crystal & symmetry & functional & remark & formation energy from the elements [eV atom⁻¹] \\
\hline
Ga4PAs3 & Amm2, orthorhombic & DFT-PBEsol & - & -0.33 \\
Ba3Y & Pmm2 & DFT (r2SCAN) & - & 0.23 \\
Mg2ZnNi & P4/mmm & DFT (r2SCAN) & - & -0.07 \\
Ta4CN3 & P2/m, monoclinic & BEEF-vdW & - & -0.89 \\
GaInPAs & P3m1, trigonal & PET-OMAD-S (machine-learned potential) & - & -0.26 \\
Nb2SrBa3O9 & P-3m1, trigonal & SevenNet-0+D3(BJ) (machine-learned potential) & - & -2.95 \\
2H-ScCuO2 & P63/mmc & DFT (r2SCAN) & - & -2.60 \\
La2Sc3In2N7 & R3m & DFT (r2SCAN) & - & -1.23 \\
PbMg3SeTe3 & Pmm2 & optB88-vdW & - & -0.82 \\
AgAuZr & I4mm, tetragonal & AM05 & - & -0.38 \\
Ir3CoTi4La2 & Amm2, orthorhombic & DFT-PBEsol & - & -0.62 \\
AlZnCuSe3 & Cm, monoclinic & MS2 & doubtful: it includes the strain energy of another functional's geometry & -0.63 \\
CuAuCdSnTe4 & I-4 & SCAN+rVV10 & - & -0.18 \\
Mg3ZnNi2In3 & P-62m & DFT (r2SCAN) & - & -0.09 \\
LiLaAg2P2 & P-3m1 & vdW-DF2 & doubtful: it includes the strain energy of another functional's geometry & -0.64 \\
NaAgGe2H6 & Pm & DFT (r2SCAN) & - & 0.09 \\